crystal & space group & theory & remark & result \\
\hline
tetragonal PbGaAlS$_4$ & P4/nbm, no. 125 & r2SCAN+rVV10+SOC & - & directionally averaged hole effective mass (harmonic mean) 0.423 m0 \\
trigonal K$_2$CuIrH$_6$ & P$\bar{3}$m1, no. 164 & HSE06 hybrid DFT & doubtful & directionally averaged hole effective mass (harmonic mean) 1.650 m0 \\
rhombohedral CaAl$_2$P$_2$ & R$\bar{3}$m, no. 166 & r2SCAN meta-GGA & - & directionally averaged hole effective mass (harmonic mean) 0.242 m0 \\
rhombohedral AgBa$_2$TlI$_6$ & R3, no. 146 & PBEsol+D3 & - & directionally averaged hole effective mass (harmonic mean) 0.937 m0 \\
Ag3SbS2Te2 & C2 & r2SCAN meta-GGA & doubtful: the gap is so narrow that the bands may be inverted & directionally averaged hole effective mass (harmonic mean) 0.610 m0 \\
LiLa2NbO6 & P21/c & DFT (PBEsol) & doubtful & directionally averaged hole effective mass (harmonic mean) 2.357 m0 \\
Sc2AlGaN4 & R3m & DFT-LDA & - & directionally averaged hole effective mass (harmonic mean) 0.692 m0 \\
triclinic Na$_2$CdSnSeS$_3$ & P1, no. 1 & r2SCAN+D3(BJ) & - & directionally averaged hole effective mass (harmonic mean) 0.707 m0 \\
monoclinic Cd$_2$HgSe$_2$Te & Cm, no. 8 & r2SCAN meta-GGA & - & directionally averaged hole effective mass (harmonic mean) 0.128 m0 \\
rhombohedral BaCa$_2$I$_6$ & R$\bar{3}$m, no. 166 & rVV10 & - & directionally averaged hole effective mass (harmonic mean) 0.696 m0; arithmetic mean of the Voigt and Reuss shear moduli 6.92 GPa; Young's modulus (Voigt–Reuss–Hill average) 17.99 GPa; elastic stiffness constant C$_{11}$ 26.33 GPa; elastic stiffness constant C$_{12}$ 10.26 GPa \\
rhombohedral Y$_2$Sc$_3$In$_2$N$_7$ & R3m, no. 160 & r2SCAN meta-GGA & - & directionally averaged hole effective mass (harmonic mean) 0.466 m0 \\
YAlF6 & Fm-3m & r2SCAN meta-GGA & doubtful & directionally averaged hole effective mass (harmonic mean) 3.826 m0 \\
tetragonal RbNaMg$_2$As$_2$ & P4mm, no. 99 & WC & doubtful & directionally averaged hole effective mass (harmonic mean) 0.600 m0 \\
monoclinic BiRhBr$_6$ & C2, no. 5 & r2SCAN+D3(BJ) & - & directionally averaged hole effective mass (harmonic mean) 2.016 m0 \\
orthorhombic AlGaTe$_3$ & Cmc2$_1$, no. 36 & r2SCAN+D3(BJ) & - & directionally averaged hole effective mass (harmonic mean) 0.546 m0 \\
BaSr2As2 & P-3m1 & r2SCAN meta-GGA & doubtful: two programs disagree under PBEsol & directionally averaged hole effective mass (harmonic mean) 1.322 m0 \\